First-principles data

initially bare tetragonal SrTiO3(001), TiO2-ended, after replacing 0.8 O per nm² by 2 Cl each, 1.21 nm² cell by r2SCAN+rVV10 -> number of back bonds broken in the simulation cell 0